Simulation summary

MACE-MPA-0 (machine-learned potential) gives TiMnGaC [P-6m2] a bulk modulus of 136 GPa.